DFT results

r2SCAN gives a silicon dopant on a zirconium site in monoclinic ZrO2 [P21/c, #14] (charge 0, C1 symmetry, local vibrational mode: the highest of 3, mainly a stretch of O-Si) (remark: its lab check passed, but had no case like this; the structure may be metastable in r2SCAN) a harmonic wavenumber of 904 cm-1, a harmonic frequency with the defect's ²⁸Si replaced by ³⁰Si of 895 cm-1 and a harmonic LVM frequency with one ¹⁶O located 1.64 Å from the defect Si replaced by ¹⁸O of 878 cm-1.
r²SCAN on HSE06 geometries gives an aluminum antisite on the nitrogen site in AlN (charge 0, spin 1, about C3v symmetry, nucleus: Al with 4 N at 1.87 to 1.90 Å, 4.88 Å from the atom with the most spin, mean of 6 alike) a ²⁷Al nuclear quadrupole coupling constant (NQCC) of 2.66 MHz and a net spin within the atom's Voronoi cell of 0.008 electrons.
PBEsol ΔSCF on r²SCAN+rVV10 geometries predicts that a C atom (in C5H13O2Si; bonded to 3 H and O; one of 2 alike) of the adsorbed product of the step Si-H* + Si(nPr)(OMe)3 → Si-Si(nPr)(OMe)2* + MeOH on Si(100)-(2×1), with one H on each dimer atom (coverage 0.85 per nm²) (remark: not checked against measurements; the product may have lower forms) has a core-level C 1s binding-energy shift (relative to C bonded to 3 H and O in gaseous Si(nPr)(OMe)3) of -1.44 eV.
r²SCAN+rVV10 predicts that lanthanum-doped wurtzite GaN (8.33% of cation sites) (film orientation (0001), 0% biaxial strain, Ga44La4N48 simulation cell, one quasi-random structure) has an effective coordination number of gallium of 4.0, an average length of bonds to Ga of 1.956 angstrom, an effective coordination number of lanthanum of 4.1, an average length of bonds to La of 2.326 angstrom, an effective coordination number of nitrogen of 3.8 and an average length of bonds to N of 1.961 angstrom.
r²SCAN+rVV10 predicts that H2 adsorbed on a full inhibitor layer of iodoethane (bound by EtI → C2H5* + I*; 2.7 per nm²) on Cu (111), bare (supercell area of 1.48 nm²) has a supercell dipole moment change due to adsorption, positive when the positive end points to the vacuum of 0.00 e Å, an adsorption-induced work function change of 0.00 eV, a vibrational zero-point term in the adsorption energy of 0.03 eV and an entropy change on adsorption (harmonic approximation, 250 °C, 1 bar) of -54 J/(mol K).
r2SCAN predicts that an O atom (bonded to 1 In and 2 Ga; 3.81 Å from the defect) at an O vacancy holding one H (charge -1; as H on metal; the missing O was bonded to 3 In; nearest metals In at 1.7 Å, In at 2.1 Å, In at 2.3 Å, Ga at 3.0 Å and Zn at 3.1 Å) in amorphous In-Ga-Zn oxide (In:Ga:Zn = 4:2:3) (remark: such values missed their lab check; a learned potential made the glass; it may ionize in a larger cell; metals trap two of the electrons, and in HSE06 such forms are almost never as stable as charge +1) has a C_Q(¹⁷O) of 5.09 MHz and an EFG tensor asymmetry of 0.37.
HSE06 predicts that H interstitial near the amorphous Al2O3/amorphous InGaZnO4 interface (d = 0.8 Å from interface 1 into a-InGaZnO4, bonding: 1 O (q = +1), 1 Ga + 1 Zn (q = -1)) (remark: one site in one model) has a net spin moment of the cell at charge +1 of 0.00 Bohr magnetons, a minimum bond length at the H atom (H–O bond), charge state +1 of 0.988 angstrom and an intrinsic atomic orbital (IAO) partial charge of H in charge state +1 of 0.39 e.
HSE06 ΔSCF on r²SCAN+rVV10 geometries gives a surface Zn atom (bonded to 4 O; 1.1 Å below the adsorbate-free surface's top heavy atom) beside intact adsorbed MoF6 on a-InGaZnO4 (6.9 OH/nm²) (surface coverage 0.86 nm⁻²) (remark: its lab check passed, but had no case like this; one small patch, and a learned potential made the glass; the surface is metastable, as it has a lower form; its calibration, in a metal, may not carry over; at best metastable, as a reacted form is lower; a bond of the surface opens) a Zn 2p3/2 core ionization energy (relative to the vacuum level of the surface with no adsorbate, calibrated using one experimental peak) of 1027.12 eV.
RPBE gives Si at the Σ5 (210)[001] symmetric tilt grain boundary in bcc Mo (one solute atom per 0.89 nm²) (remark: only its sign in r2SCAN was checked against measurements) a Rice-Wang ΔW_sep per solute, most favorable free-surface site on either side of the fracture (< 0 embrittling) of -0.27 eV.
TASK gives O vacancy near the amorphous HfO2/amorphous In3GaZn2O8 interface (a-HfO2 side, 2.0 Å from interface 1, local coordination 2 Hf + 1 Zn) (remark: one site in one model; the carrier is trapped on other atoms nearby; not converged with the cell's size; a lower structure may be missing; the same calculation in HSE06 missed its lab check) a defect effective U parameter centered on charge state +1 of -0.64 eV.
rev-vdW-DF2//r²SCAN+rVV10 predicts that H2O2 adsorbed on amorphous SiO2 with 4.1 Si-CH3 per nm² (coverage 0.69 per nm², intact) (remark: not checked against measurements; one small patch, and a learned potential made the glass; at best metastable, as a reacted form is lower in r2SCAN+rVV10) has an Ead (negative values indicate attraction to the surface) of -0.47 eV.
r²SCAN-D4//ωB97X-D3(BJ) gives the gas-phase dissociative ionization e⁻ + AlMePh → AlPh⁺ + CH3 + 2 e⁻ (remark: not checked against measurements) a 0 K thermochemical threshold energy of 9.33 eV.
DD-PBE0 on HSE06 geometries predicts that hydrogen at an interstitial site in rutile TiO2 [P42/mnm, #136] (charge 0, spin 1/2, about C1 symmetry, nucleus: O with 3 Ti at 1.88 to 2.02 Å, 2.02 Å from the atom with the most spin) (remark: the sign means little, as η is near 1) has an electric quadrupole interaction constant eQV_zz/h of O-17 of 1.19 MHz.
harmonic transition-state theory on r²SCAN+rVV10//rev-vdW-DF2 predicts that cleavage of hydrogen from surface-bound CH3CC, with CH2CC and H both staying adsorbed, on CoSi2(111) terminated by silicon (remark: the same calculation in rev-vdW-DF2 missed its lab check on barriers) has a log₁₀ of the forward rate constant kf (s⁻¹) at 200 °C of -3.7, a log₁₀ of the forward rate constant kf (s⁻¹) at 300 °C of -0.9, a log₁₀ of the forward rate constant kf (s⁻¹) at 400 °C of 1.1 and a log10 of the backward rate constant in site⁻¹ s⁻¹ at 300 °C and unit coverages of 0.7.
r²SCAN+rVV10//rev-vdW-DF2 predicts that Ti(NH2)(HI) on the N/Ti-terminated (100) surface of TiN (remark: the same calculation in rev-vdW-DF2 missed its lab check; some starts fell apart, so it may be short-lived) has a formation energy taking Ti(s), HI(g), NH3(g) and H2(g) as the reference states of -0.77 eV.
r²SCAN+rVV10 gives N impurity replacing O at the 180° DW on (110) in the polar o-phase (Pca2_1) of Hf0.5Zr0.5O2 (with the tetragonal pattern reversed and the polar layers in register, cations ordered in planes that alternate along c, charge -1, defect at (0.25, 0.75, 0.25) of the non-polar parent's cell, 3-fold O site, one defect per 74 Å² of wall) a min. N bond length (most stable DW site) of 2.01 angstrom, a QB(N), lowest-energy site at the wall of -1.69 e, a distance from N to its nearest bonded neighbour in the preferred domain of 2.01 angstrom and a Bader charge of N in its preferred domain of -1.69 e.
HSE06 predicts that gold at an interstitial site in C-type Y2O3 (remark: the guest may have taken a host atom's site) has a nearest-neighbor Au-O distance (charge state -1) of 2.34 angstrom.
ωB97X-D3(BJ) gives gaseous Zn(NH2) (name: amidozinc) a ZPVE of 0.647 eV.
rev-vdW-DF2 gives the band of the bend of GeH bonded to three Ge (the higher in wavenumber of 2 such; one mode per cell) at the reacting site after the step O-H* + Hf(NMe2)4 → O-Hf(NMe2)3* + HNMe2 on Ge(100)-(2×1) with 0.5 ML OH and 0.5 ML H (one of each on every dimer, OH all on one side of the row) (simulation cell of 1.3 nm²) (remark: not checked against measurements; the product may have lower forms) an IR band intensity per simulation cell (electric field along the surface normal) of 0.8 km/mol.
harmonic transition-state theory on RPBE//rev-vdW-DF2 gives the Al(CH3)3Br* + ScBr2* → Al(CH3)2Br* + Sc(CH3)Br2* step on the (111) surface of Al3Sc with mixed Al/Sc termination (remark: the saddle is only one stage's, and another may be higher; DFT didn't follow the whole path) a log10 of the backward rate constant in site⁻¹ s⁻¹ at 300 °C and unit coverages of 6.2.
r²SCAN+rVV10 predicts that wurtzite AlN co-doped with Ca (8.33% of cation sites) and Si (8.33% of cation sites) (film orientation (0001), -2% biaxial strain, Al40Ca4Si4N48 simulation cell, one quasi-random structure) (remark: not checked against measurements) has an ε11^S (static, ⊥ c) of 8.08 and an εzz (static, z ∥ c) at constant strain of 9.66.
scalar-relativistic CCSD(T) predicts that a two-atom system of uncharged Al and Ni in free space (lowest-energy state found, zero impact parameter, as a function of c.m. collision energy) (remark: not checked against measurements; less sure, as one determinant describes the pair poorly) has an apsis of the collision at 100 eV of 0.874 angstrom.
LAK on r²SCAN geometries predicts that an O atom (bonded to 1 In, 1 Ga and 2 Zn; 3.23 Å from the defect) at interstitial H (charge -1; as a hydroxyl; nearest metals Zn at 2.4 Å, Ga at 2.5 Å, Ga at 2.6 Å, In at 2.8 Å and Ga at 2.8 Å) in amorphous 2:1:2 indium-gallium-zinc oxide (remark: such values missed their lab check; a learned potential made the glass; the structure isn't a minimum in HSE06; it may ionize in a larger cell; metals trap two of the electrons, and in HSE06 such forms are almost never as stable as charge +1; includes a lasting rearrangement of the glass) has a C_Q(¹⁷O) of 4.29 MHz.
r²SCAN + T-matrix and Boltzmann transport gives substitutional palladium in diamond (C) (charge state +2, free-carrier scattering neglected) (remark: this method missed its lab check on dopants that give free carriers) a lattice thermal conductivity at room temperature for a defect concentration of 1 × 10¹⁷ cm⁻³ of 2310 W/(m·K), a κ_lat(300 K) at a defect concentration of 1×10¹⁸ cm⁻³ of 2170 W/(m·K), a lattice thermal conductivity at room temperature for a defect concentration of 1 × 10¹⁹ cm⁻³ of 1550 W/(m·K) and a kph (300 K, defect conc. 1e20 cm⁻³) of 536 W/(m·K).